Simulation summary

crystal & symmetry & functional & elastic stiffness c33 [GPa] & elastic stiffness c44 [GPa] & ν$_{H}$ & longitudinal wave speed c$_{L}$ in a polycrystal [km s⁻¹] & polycrystalline shear wave velocity [km s⁻¹] & elastic Debye temperature θ$_{D}$ [K] \\
\hline
tetragonal TlK$_{4}$CuO$_{2}$S & P4/mmm, #123 & GGA-PBEsol & 76.02 & 6.83 & 0.328 & 3.585 & 1.814 & 203.5 \\